Compound, Case, Theory, Remark, Energy change on going from the flat-lying to the heaped or upright form [eV]
Ag_3 cluster supported on bare rutile TiO₂(110), no chemical reaction with the support, PBEsol, the same calculation in r2SCAN+rVV10 missed its lab check; depends on the slab's thickness, -0.23